When random substitution of rhodium by ruthenium in cubic elemental rhodium (Fm-3m) (N_defects/N_sites = 25.0/100) is calculated with DFT-PBEsol, the shortest Ru–Ru distance is 2.58 Å, the closest Ru···Rh contact is 2.61 Å and the shortest Rh–Rh distance is 2.63 Å.